Compound, System, Method, Remark, Bader charge on the reacting Ru atom in the transition state [e], Bader charge on the reacting Mo atom in the transition state [e], Bader charge on the reacting O atom in the transition state [e]
clean ruthenium (0001) surface, "reaction MoO2Cl2 → MoOCl2* + O* at a full inhibitor layer of bis(dimethylamino)dimethylsilane (bound by SiMe2(NMe2)2 → SiC6H17N2* + ½ H2; 1.9 per nm²), 1.57 nm² cell", r²SCAN+rVV10, "the inhibitors move aside, over an unknown barrier", 0.19, 1.70, -0.98